First-principles data

Tl2InSbS4 (I-42m) was studied in rSCAN (remark: doubtful: it includes the strain energy of another functional's geometry), where its mixing energy relative to Tl3SbS4 and In3SbS4 in the I-43m structure equals 0.119 meV/atom.